Calculated properties

a substitutional fluorine impurity (F_O) in low-density (5.24 g cm⁻³) amorphous InGaZnO4 (3-fold O site, pre-defect distances 1.80/1.87 Å to Ga and 1.95 Å to Zn) was studied in DD-PBE0 (remark: a learned potential made the glass; not checked against measurements; one site in one model; the ion has left its site, so it's more like an interstitial near a neutral vacancy), where its transition level below conduction band (+1/-1) equals 0.01 eV.